First-principles data

We ran PBE on Cd2 I1 P3 (C2/c) and found that its average nearest-neighbor distance around I (CN = 2) is 3.044 Å.
When Br5 Cs2 I1 Pb1 Sn1 (Pmmm) is calculated with PBEsol, the average nearest-neighbor distance around I (CN = 2) is 3.023 Å.
We ran PBEsol on Ag1 Bi1 Br1 Cs1 I5 K1 (Imm2) and found that its average nearest-neighbor distance around I (CN = 2) is 2.976 Å.
When Bi4 Br1 I3 (Cm) is calculated with r2SCAN+D3(BJ), the average nearest-neighbor distance around I (CN = 2) is 3.111 Å and the average nearest-neighbor distance around Br (CN = 2) is 2.939 Å.
We ran PBE on Cl5 Cs2 I1 Pb1 Sn1 (Pmmm) and found that its average nearest-neighbor distance around I (CN = 2) is 3.076 Å.